DFT results

non-crystalline InGaZnO4 formed by cooling at 3 kelvin per picosecond, O atom (bonded to 2 In and 2 Ga at 1.91 to 2.43 Å), pristine, quenched model 4 | HSE06 on r2SCAN geometries (remark: such values missed their lab check; a learned potential made the glass; the sign means little, as η is near 1) | oxygen-17 quadrupolar coupling C_Q 2.71 MHz